Simulation summary

Formula; Space group; Theory; Result
Fr2TlScBr6; Fm-3m, no. 225; r²SCAN+rVV10; "electrons per atom (filled shells, Tl 6s) 1.9; band centre from the valence band top (filled shells, Tl 6s) -3.20 eV; electrons per atom (filled shells, Tl 6p) 0.9; electrons per atom (filled shells, Sc 3d) 1.6; electrons per atom (filled shells, Br 4p) 5.5; band centre from the valence band top (filled shells, Br 4p) -1.68 eV"
Pd6PtGe; Cmmm, no. 65; r²SCAN; "electrons per atom (filled shells, Pd 4d) 9.3; band centre from the Fermi level (filled shells, Pd 4d) -2.78 eV; electrons per atom (filled shells, Pt 5d) 9.0; band centre from the Fermi level (filled shells, Pt 5d) -2.84 eV; electrons per atom (filled shells, Ge 4s) 1.4; band centre from the Fermi level (filled shells, Ge 4s) -9.29 eV"
Rb3H2(BH4); Cmc21, no. 36; r²SCAN; "electrons per atom (filled shells, Rb 4p) 6.0; band centre from the valence band top (filled shells, Rb 4p) -10.67 eV; electrons per atom (filled shells, B 2p) 2.9; band centre from the valence band top (filled shells, B 2p) -3.23 eV; electrons per atom (filled shells, H 1s) 1.2; band centre from the valence band top (filled shells, H 1s) -2.41 eV"
Tb2OSeF2; P63/m, no. 176; r²SCAN; "electrons per atom (filled shells, Tb 5d) 1.3; band centre from the valence band top (filled shells, Tb 5d) -3.87 eV; electrons per atom (filled shells, O 2p) 4.9; band centre from the valence band top (filled shells, O 2p) -2.91 eV; electrons per atom (filled shells, Se 4p) 4.8; band centre from the valence band top (filled shells, Se 4p) -1.28 eV"
TbNiGe; Pnma; r²SCAN; "electrons per atom (filled shells, Ge 4p) 3.2; band centre from the Fermi level (filled shells, Ge 4p) -2.75 eV"
Ca2CeZrAs4; P2/m, no. 10; r²SCAN; "electrons per atom (filled shells, As 4p) 4.2; band centre from the valence band top (filled shells, As 4p) -1.86 eV"
Hf3Zr3CuSb2; P-62m; r²SCAN; "electrons per atom (filled shells, Sb 5s) 1.4; band centre from the Fermi level (filled shells, Sb 5s) -10.41 eV; electrons per atom (filled shells, Sb 5p) 3.6; band centre from the Fermi level (filled shells, Sb 5p) -3.80 eV"
Sr4Hf3O10; I4/mmm, no. 139; r²SCAN; "electrons per atom (filled shells, Hf 5d) 1.8; band centre from the valence band top (filled shells, Hf 5d) -2.97 eV; electrons per atom (filled shells, O 2p) 5.1; band centre from the valence band top (filled shells, O 2p) -1.79 eV"